First-principles data

Within r2SCAN, orthorhombic MgZn5O6 [No. 21] (-1.6% biaxial strain in the (010) plane) is found to have an effective mass of electrons of 0.23 m₀.